DFT results

Q: What does RPBE//rev-vdW-DF2 give for CHC* + O* -> C2* + OH* on Ru (10-11) (remark: not checked against measurements)?
A: The ΔE_rxn (species adsorbed separately) is 1.09 eV.

Q: What does DFT (r2SCAN) give for an O atom (bonded to 1 Ga and 2 Zn; 3.65 Å from the defect) at an O vacancy holding one H (charge +1; as H on metal; the missing O was bonded to 1 In and 2 Ga; nearest metals Ga at 1.8 Å, Ga at 1.8 Å, In at 2.2 Å, Zn at 3.4 Å and In at 3.4 Å) in low-density a-InGaZnO4 model with ρ = 5.53 g·cm⁻³ (remark: such values missed their lab check; a learned potential made the glass)?
A: The ¹⁷O quadrupole coupling constant (C_Q) is 4.58 MHz and the electric field gradient asymmetry parameter is 0.65.

Q: What does PBE0-D3(BJ) give for gaseous AuMe(PH3)?
A: The magnitude of the dipole moment is 4.23 D, the E_HOMO is -6.69 eV, the calculated energy difference between the LUMO and the HOMO is 6.08 eV, the E_ZPE is 164.7 kJ/mol, the standard molar entropy at 298 K is 333 J/(mol K) and the harmonic wavenumber of the strongest infrared band is 1013 cm⁻¹.

Task: estimate the r²SCAN+rVV10 result for a bilayer of H-WSTe (Te-W-S from the bottom) on MoSe2 sliding from AbA BcB to AbA CaC stacking (sites lettered from the bottom, anions in capitals, strained to a common lattice) (remark: not checked against measurements).
Answer: lattice constant 3.326 Å, MoSe2 layer biaxial strain 0.72 %, biaxial strain of the H-WSTe (Te-W-S from the bottom) layer -0.72 %, magnitude of the electrostatic potential step across a lone H-WSTe layer on this lattice 1.475 V, change in the electrostatic potential discontinuity, top-side minus bottom-side vacuum 70.4 mV and switchable 2D sheet polarization (half the size of the change in dipole per area normal to the plane) 0.312 pC/m

Q: What does DFT (r2SCAN) give for interstitial C in AlAs (remark: the spin is unsure; a lower state may be missing)?
A: The number of unpaired electrons (q = +1) is 1, the number of unpaired electrons (q = 0) is 2, the number of unpaired electrons (q = -1) is 1, the number of unpaired electrons (q = -2) is 0.0, the local magnetic moment on the C atom in charge state +1, within its PAW sphere is 0.38 Bohr magnetons and the local magnetic moment on the C atom in charge state 0, within its PAW sphere is 0.47 Bohr magnetons.

Task: estimate the rev-vdW-DF2//r²SCAN+rVV10 result for the reaction Mo(CO)6 → Mo(CO)5* + CO at a full inhibitor layer of hexafluoroacetylacetone (enol) (bound by Hhfac + NH2* → C5HO2F6* + NH3; 1.7 per nm²), less one molecule per cell, on amorphous Si3N4 with 4.3 NH2 and 4.3 NH per nm² (1.16 nm² cell) (remark: not checked against measurements; its edge-sharing tetrahedra may be unusually reactive; one patch of a glass that a learned potential made; the slab has a lower form).
Answer: ΔETS (vs. separated reactants) 1.08 eV, energy barrier with respect to the adsorbed state 1.64 eV, increase in TS energy caused by the inhibitor, relative to the uninhibited surface, each at its best site 0.41 eV, reaction energy before product desorption, relative to the separated reactants 0.40 eV and E(separated products) − E(separated reactants) 0.54 eV

Q: What does ωB97M-V/SMD//B3LYP-D4 give for the fifth transition state in the aqueous cleavage of the Si-N bond of Si(NH2)3-N(CH3)SiH3 (a cluster model of SiCN) by HF with H3O⁺ (3 further explicit waters, etchant at 1 mol/L, its parts already together, associative path; at this point: H transfer)?
A: The Wiberg bond order (WBO) of the silicon–nitrogen bond to the leaving group is 0.46, the q_IAO(central Si) is 1.76 e and the partial charge on the leaving nitrogen from intrinsic atomic orbital analysis is -0.78 e.

Q: What does HSE06 (relaxed in HSE06) give for a-InGaZnO (In:Ga:Zn = 1:4:1) with one O atom replaced by N (at an O position whose bonds measured 1.81 and 1.87 Å to Ga and 1.94 Å to Zn before the defect was introduced) (remark: a learned potential made the glass; not checked against measurements, and a related check on crystals missed; one site in one model)?
A: The (+/0) donor level below the conduction band is 1.23 eV, the (0/-) acceptor level below the conduction band is 1.10 eV, the (+/-) transition level above the valence band is 1.90 eV, the (+/0) donor level above the valence band is 1.84 eV and the (0/-) acceptor level above the valence band is 1.97 eV.

Task: estimate the B3LYP-D4/C-PCM result for the fourth transition state in the aqueous cleavage of the Si-Si bond of SiH2(OH)-Si(OH)3 (a cluster model of silicon) by HF2⁻ (3 further explicit waters, etchant at 1 mol/L, associative path; at this point: H transfer).
Answer: Si–Si distance to the leaving group 5.103 Å and magnitude of the imaginary vibrational frequency 515 cm⁻¹

Q: What does scalar-relativistic MP2 give for an isolated pair of neutral Ti and Tl atoms (lowest electronic state found, head-on collision, by centre-of-mass energy) (remark: not checked against measurements; lacks spin-orbit coupling, which matters here)?
A: The r_min at 1 eV is 2.133 Å, the r_min at 3 eV is 2.015 Å, the r_min at 10 eV is 1.746 Å, the r_min at 30 eV is 1.455 Å and the r_min at 100 eV is 1.145 Å.

Task: estimate the ωB97M-V//ωB97X-D3(BJ) result for the gas-phase fragmentation [BaH2]⁺ (rearranged structure) → H⁺ + BaH (remark: not checked against measurements).
Answer: fragmentation energy at 0 K 10.66 eV

Task: estimate the hybrid DFT (HSE06) result for interstitial Mg in alpha-quartz SiO2 (remark: a lower state may be missing; a further charge may be stable; this method missed its lab check).
Answer: highest stable defect charge state 2 e and lowest stable defect charge state 0.00 e

Q: What does LAK on r²SCAN geometries give for an O atom (of a hydroxyl; neighbours In at 2.12 Å (which has 6 O), Zn at 2.13 Å (5 O), In at 2.31 Å (6 O); H at 0.973 Å; 0.97 Å from the defect) at interstitial H (charge -1; as a hydroxyl; nearest metals In at 2.5 Å, Zn at 2.6 Å, In at 2.7 Å, In at 2.7 Å and In at 3.0 Å) in amorphous In-Ga-Zn oxide (In:Ga:Zn = 4:1:1) (remark: such values missed their lab check; a learned potential made the glass; it may ionize in a larger cell; metals trap two of the electrons, and in HSE06 such forms are almost never as stable as charge +1)?
A: The ¹⁷O quadrupole coupling constant (C_Q) is -6.03 MHz and the electric field gradient asymmetry parameter is 0.27.

Q: What does DD-PBE0 on HSE06 geometries give for a Cu atom occupying an In lattice site in bixbyite In2O3 (charge -1, spin 1/2, on the In site with 6 O at a mean 2.19 Å, about C2 symmetry, nucleus: O with 3 In at 2.13 to 2.18 Å and 1 Cu at 2.17 Å, 2.17 Å from the atom with the most spin, mean of 2 alike)?
A: The ¹⁷O isotropic hyperfine coupling constant is -24.8 MHz, the anisotropic ¹⁷O hyperfine coupling constant b (A∥ = a + 2b) is -8.94 MHz, the oxygen-17 quadrupole coupling constant (QCC) is 1.26 MHz and the N↑ − N↓ in the atom's Voronoi cell is 0.049 electrons.

Q: What does LAK on r²SCAN geometries give for a Ga atom (neighbours O at 1.89, 1.92, 2.09 and 2.09 Å; nearest metal Ga at 3.05 Å; 1.76 Å from the defect) with the most spin in its sphere at an O vacancy holding one H (charge 0; as H on metal; the missing O was bonded to 3 Ga; nearest metals Ga at 1.8 Å, Ga at 1.8 Å, Ga at 2.5 Å, Ga at 3.1 Å and Ga at 3.4 Å) in amorphous Ga2O3 (remark: not checked against measurements; a learned potential made the glass; the isotropic part lacks core polarization; this form is never the stable one in HSE06)?
A: The ⁶⁹Ga isotropic HFC constant is 2729 MHz, the smallest-magnitude principal value of the ⁶⁹Ga hyperfine tensor is 2663 MHz, the ⁶⁹Ga hyperfine coupling Ayy (intermediate-magnitude principal value) is 2668 MHz and the ⁶⁹Ga hyperfine principal value (largest in magnitude) is 2855 MHz.

Q: What does DFT (r2SCAN) give for Ti on Si's site in WSi2 [I4/mmm] (remark: not checked against measurements)?
A: The ΔEf relative to the most stable Ti site (W-rich limit set by E_f = 0 for a native defect) is 0.00 eV, the ΔEf relative to the most stable Ti site (Si-rich limit set by E_f = 0 for a native defect) is 5.60 eV and the relative formation energy of Ti (most stable site = 0) at chemical potentials midway between the two limits is 1.46 eV.

Q: What does LC-ωPBE-D3(BJ)/SMD//B3LYP-D4 with no outer waters and a literature proton hydration energy give for the reaction [TiO(H3PO4)(H2O)4]²⁺ ⇌ [TiO(H2PO4)(H2O)4]⁺ + H⁺ in aqueous solution (ligand, in any protonation state: phosphate) (remark: the same calculation in ωB97M-V/SMD missed its lab check; the method's mean absolute error on like measurements is 4.1 log units)?
A: The −log Ka at 25 °C is -5.1.

Task: estimate the r²SCAN-D4//ωB97X-D3(BJ) result for the gas-phase dissociative ionization e⁻ + MoO(acac) → Mo(acac) + O⁺ + 2 e⁻ (acac: acetylacetonato) (remark: not checked against measurements; a ground state's spin is unsure).
Answer: thermochemical onset at 0 K 20.99 eV

Q: What does hybrid DFT (HSE06) give for Bi on Al's site in alpha-Al2O3 [R-3c] (in its lowest form at each charge) (remark: not checked against measurements)?
A: The defect relaxation volume for q = 0 is 16.8 Å3, the slope of the defect formation energy versus biaxial strain in the (001) plane (tensile positive) for charge state 0 is -548 meV/% and the dE_f/dε (uniaxial stress ∥ [100], tensile ε > 0, q = 0) is -192 meV/%.

Q: What does DFT (r2SCAN) give for off-center substitutional Cl at the Si site in NiSi2 [Fm-3m, #225] (remark: the real crystal may never be dilute in its defects)?
A: The relaxation volume V_rel calculated with a supercell of 192 lattice sites is 9.1 Å3, the d_min(defect–Ni) is 2.32 Å, the off-center displacement of the Cl defect atom is 0.68 Å and the QTAIM charge of the Cl defect atom is -0.61 e.

Task: estimate the DFT (r2SCAN) result for an O atom (bonded to 3 In and 1 Zn; 3.34 Å from the defect) at an O vacancy holding one H (charge +1; as H on metal; the missing O was bonded to 3 In and 1 Ga; nearest metals In at 2.0 Å, In at 2.2 Å, In at 2.3 Å, Ga at 2.8 Å and Zn at 3.2 Å) in non-crystalline In–Ga–Zn oxide with [In]:[Ga]:[Zn] = 3:1:2 (remark: not checked against measurements; a learned potential made the glass; without the cell's charged background, about 0.2 eV higher per unit of positive charge; with the core hole its sign may differ).
Answer: ΔEB(O 1s, initial state) with respect to the pristine-film O average -0.20 eV and initial-state O 1s core-level shift (CLS) from the same atom's binding energy in the pristine structure 0.00 eV

Task: estimate the B3LYP-D4/C-PCM result for the second activated complex formed as HF acts with H3O⁺ to break the In–O bond of In(OH)2(H2O)-OIn(OH)2(H2O) (a cluster mimicking In2O3) in aqueous solution (3 further explicit waters, etchant at 1 mol/L, its parts already together, a path on which the metal first binds the new group; at this point: In-O breaks and H transfer).
Answer: In–O(leaving group) distance 2.997 Å and magnitude of the imaginary vibrational frequency 120 cm⁻¹

Task: estimate the rev-vdW-DF2 result for the conversion of Al(N(CH3)2)2 and TaCl5 into Al(N(CH3)2)2Cl and TaCl4 (all adsorbed) on the aluminum-terminated (110) face of Al3Ta (remark: this method missed its lab check; a lower minimum lies just before the saddle; the top lies below the separated reactants or products).
Answer: reaction barrier referenced to the separately adsorbed reactants -0.02 eV

Task: estimate the transition-state theory on optB88-vdW//r²SCAN+rVV10 (no better than guessing on published processes) result for the initial uptake of tetrakis(ethylmethylamido)hafnium after the inhibitor pyridine (100 Pa; a full layer wherever it stays) on bare Cu(111) versus amorphous SiO2 with 4.1 OH per nm² (precursor at 10 Pa) (remark: r2SCAN+rVV10 missed its lab check on sticking probabilities; first steps on ideal surfaces, not a film's selectivity; one patch of a glass that a learned potential made; the slab has a lower form; this approach missed its lab check on selectivity; uptake on Cu(111) is rough; uptake on SiO2 may be too high).
Answer: log10 of the uptake rate ratio of Cu(111) to SiO2 at 150 °C 0.0, log10 of the uptake rate ratio of Cu(111) to SiO2 at 250 °C 0.0 and log10 of the uptake rate ratio of Cu(111) to SiO2 at 350 °C -0.3

Q: What does B3LYP-D4/C-PCM with 12 explicit outer waters give for aqueous [Cu(C2H4NO2)(H2O)3]⁺ (square pyramidal, doublet, ligand bound by 1 O on N and 1 carbonyl O, protonated at amide N; ligand, in any protonation state: acetohydroxamate)?
A: The mean bond length from Cu to the ligand's O on N is 1.960 Å, the mean bond length from Cu to the ligand's carbonyl O is 1.988 Å, the average copper–water bond length is 2.102 Å, the count of donated hydrogen bonds to outer-sphere water is 7 and the no. of H-bonds accepted from outer H₂O is 3.

Q: What does transition-state theory on r²SCAN-D4//PBE0-D3(BJ) give for the gas-phase reaction HfI4 + HF → HfFI3 + HI (remark: not checked against measurements; the barrier from the reactants' complex may be much higher)?
A: The log10 of the effective first-order rate constant in s⁻¹ for 100 Pa of coreactant at 200 °C is 4.0, the log10 of the effective first-order rate constant in s⁻¹ for 100 Pa of coreactant at 300 °C is 3.9 and the log10 of the effective first-order rate constant in s⁻¹ for 100 Pa of coreactant at 400 °C is 3.9.

Q: What does r²SCAN-D4//ωB97X-D3(BJ) give for the gas-phase dissociative electron attachment e⁻ + Rh(CNMe) → Rh + CNMe⁻ (as loosely held pieces) (CNMe: methyl isocyanide) (remark: not checked against measurements; a ground state's spin is unsure; an atom's spin-orbit lowering may be too small)?
A: The thermochemical onset at 0 K is 2.43 eV.

Q: What does RPBE give for a 6-atom Ta cluster on bare θ-TaN(0001), ending in Ta (lowest form found, unreacted with the surface) (remark: the same calculation in r2SCAN+rVV10 missed its lab check; a larger cell may hold a lower, longer shape)?
A: The Eb = [n E_adatom/slab − E_cluster/slab − (n − 1) E_slab]/n is 0.77 eV, the adatom detachment energy (one atom, final state an isolated adatom) is 1.10 eV, the energy per atom above the bulk-metal reference is 0.53 eV, the binding energy per atom relative to free atoms (positive = bound) is 6.95 eV, the energy required to break up into separate 4- and 2-atom clusters on the surface is 1.13 eV and the energy required to break up into separate 3- and 3-atom clusters on the surface is 1.11 eV.

Q: What does PBE0-D3(BJ)/SMD//B3LYP-D4 with no outer waters give for the aqueous conversion of [VCl(OH)2(H2O)3] (octahedral, triplet) to [VCl(OH)2(H2O)2] (trigonal bipyramidal, triplet) (H₂O(l) used to balance the equation) (remark: not checked against measurements)?
A: The ΔG° at 25 °C is 0.1 kJ/mol.

Task: estimate the DFT (LDA) result for polar o-Hf0.5Zr0.5O2 with 6.25% of the cations replaced by Pb and 3.12% of the O sites left vacant as compensation (zero external stress, one special quasi-random Hf15Zr15Pb2O62 cell, domain-wall-free switching with interchange of the spacer and polar layers) (remark: the same calculation in r2SCAN+rVV10 missed its lab check; real films switch at far lower fields).
Answer: Ec (intrinsic, max. path slope, forward) 10.6 MV/cm and intrinsic coercive field from the maximum slope of the switching path, backward 2.1 MV/cm

Task: estimate the rev-vdW-DF2 result for CH3C(CH2)O adsorbed on Mo(110) (remark: this method missed its lab check).
Answer: E_form (ref. CH4(g), H2O(g), H2(g)) 0.99 eV

Task: estimate the ωB97M-V/SMD//B3LYP-D4 result for the second transition state in the aqueous oxidation of the Ge-Si bond of GeH2(SiH3)-SiH3 (a cluster model of SiGe) by H2O2 (3 further explicit waters, etchant at 1 mol/L, multistep oxidation; at this point: Ge-O forms, Ge-Si breaks, O-O breaks and 2 H transfers).
Answer: Wiberg bond order (WBO) of the germanium–silicon bond to the leaving group 0.60, q_IAO(central Ge) -0.08 e, partial charge on the leaving silicon from intrinsic atomic orbital analysis 0.76 e and WBI(Ge–O, forming) 0.12